Simulation summary

Task: estimate the optB88-vdW result for As₂IrLaRh (space group #67).
Answer: electronic DOS in a window of about ±0.4 eV centered on the Fermi energy 0.614 states/eV per atom

Task: estimate the DFT-PBEsol result for V substituting for W in W4Mo5 (space group I4/mmm) (25% V).
Answer: electronic DOS in a window of about ±0.4 eV centered on the Fermi energy 0.531 states/eV per atom

Task: estimate the DFT-PBEsol result for Ti3TaSn2 (space group P-3m1).
Answer: electronic DOS in a window of about ±0.4 eV centered on the Fermi energy 0.811 states/eV per atom

Q: What does DFT-PBEsol give for Hf5Te4 (space group I4/m)?
A: The electronic DOS in a window of about ±0.4 eV centered on the Fermi energy is 0.550 states/eV per atom.

Q: What does GFN1-xTB (tight binding) give for neutral V_Ge (3-fold site) in C₅Ge₂Si₅ (space group #156) (supercell size: 48 atoms)?
A: The electronic DOS in a window of about ±0.4 eV centered on the Fermi energy is 0.177 states/eV per atom.

Task: estimate the DFT-PBEsol result for neutral V_P (next to 2 La and 4 Y) in LaP₂Y (space group #123) (supercell size: 32 atoms).
Answer: electronic DOS in a window of about ±0.4 eV centered on the Fermi energy 0.276 states/eV per atom

Q: What does r2SCAN+SOC give for neutral Nᵢ in Au₃In (space group #221) (supercell size: 32 atoms)?
A: The electronic DOS in a window of about ±0.4 eV centered on the Fermi energy is 0.329 states/eV per atom.

Task: estimate the SG4 result for ordered HfTa₀.₂₅Nb₀.₇₅N₂ (space group #6).
Answer: electronic DOS in a window of about ±0.4 eV centered on the Fermi energy 0.272 states/eV per atom

Q: What does HSE12s give for neutral Cᵢ in Cu₄Ga₈Y (space group #12) (supercell size: 26 atoms)?
A: The electronic DOS in a window of about ±0.4 eV centered on the Fermi energy is 0.223 states/eV per atom.

Task: estimate the DFT-PBEsol result for Na_Ge in Heusler Co₂GeMn (12.5% Na doping).
Answer: electronic DOS in a window of about ±0.4 eV centered on the Fermi energy 0.460 states/eV per atom, spin polarisation in the vicinity of the Fermi level 67.21 %, cell spin magnetic moment 37.02 μB and max. atomic spin moment ms 2.952 μB

Q: What does DFT-r2SCAN give for Ni substituting for Si in ScZr4TiSi4 (space group P4/m) (1 in 16)?
A: The electronic DOS in a window of about ±0.4 eV centered on the Fermi energy is 0.823 states/eV per atom.

Task: estimate the DFT-HSE06 result for Al₂YZn₂ (space group #139).
Answer: electronic DOS in a window of about ±0.4 eV centered on the Fermi energy 0.228 states/eV per atom